DFT results

Q: What does r2SCAN+rVV10 give for a surface Ti atom (bonded to 9 Ti, and to 2 Cl of the adsorbate; 0.1 Å above the adsorbate-free surface's top heavy atom; one of 2 alike) beside the adsorbed product of the step MoCl5 → MoCl4* + Cl* on bare Ti(0001) slab (coverage 0.84 × 10¹⁴ cm⁻²) (remark: the product may have lower forms)?
A: The minimum Ti–Ti bond length is 2.83 angstrom, the upper end of the Ti–Ti bond-length range is 3.00 angstrom, the shortest surface–adsorbate Ti–Cl distance is 2.49 angstrom and the longest surface–adsorbate Ti–Cl bond is 2.53 angstrom.